DFT results

| Formula | Method | Remark | Result |
|---|---|---|---|
| amorphous Te0.71Ge0.29 | r²SCAN+rVV10 | a learned potential made the glass | volumetric mass density 5.396 g/cm3; elastic modulus (E) 20.706 GPa; mean coordination number 2.627; mean bond length 2.674 Å; ΔE_form 0.065 eV per atom |
| amorphous Ta0.59Al0.25Hf0.16O2.17 | r²SCAN+rVV10 | a learned potential made the glass | volumetric mass density 7.023 g/cm3; elastic modulus (E) 111.535 GPa; average cation CN 5.495; mean bond length 1.962 Å; ΔE_form -3.166 eV per atom |